DFT results

InAsO3 (No. 62) by r2SCAN+rVV10 -> mass density 6.38 g cm⁻³, ΔE vs. competing phases 24 meV per atom, cohesive energy of the solid 4.43 eV per atom
Ho3N2 (P-3m1), (10-11) surface by DFT (r2SCAN) -> surface energy σ 1.35 J/m^2
RbCuO2 (Cmcm) by hybrid DFT (HSE06) -> double refraction at 193 nm calculated from HSE06 hybrid-functional bands 0.714
AgGaGeSe4 (No. 82) by r2SCANh -> magnetization M 0.00 μB per atom
LuBeGe (P-6m2) by DFT (r2SCAN) -> cell volume per atom 16.8 Å3/atom
Pr2Pd3Ge5 (No. 72) by DFT (r2SCAN) -> plasma energy ħω_p (r2SCAN) 3.20 eV, r2SCAN resistivity of a square wire of width 8 nm at 300 K 57.1 uOhm cm, r2SCAN electron-phonon resistivity at 77 K in the Ziman approximation 8.79 uOhm cm, Drude relaxation time at 300 K 10.0 fs, temperature coefficient of the phonon-limited resistivity at 300 K in r2SCAN 0.352 % per K, resistivity ratio of the least conductive to the most conductive direction at the r2SCAN level 2.15
BaNb4O6 (P4/mmm) by DFT (r2SCAN) -> shear modulus of elasticity 121 GPa, elastic modulus (E) 303 GPa
A-site-ordered perovskite SrCu3Sn4O12 by HSE06, on the structure from r2SCAN+U -> optical dielectric constant ε∞ calculated with HSE06 4.28